Simulation summary

[r2SCAN] orthorhombic Ga₆ZnTi₃ in Cmmm: crystallographic density Dx = 6.86 g/cm^3, formation energy ΔEcp relative to the most competing phases = 10 meV/atom, cohesive energy = 3.70 eV/atom, density of states at the Fermi level = 0.38 per eV per atom